{"compound": "ordered Ga₀.₅Al₀.₅N", "space_group": "P3m1", "system": "-1% (0001) biaxial strain", "method": "DFT (PBEsol)", "average electron effective mass [m_e]": 0.25}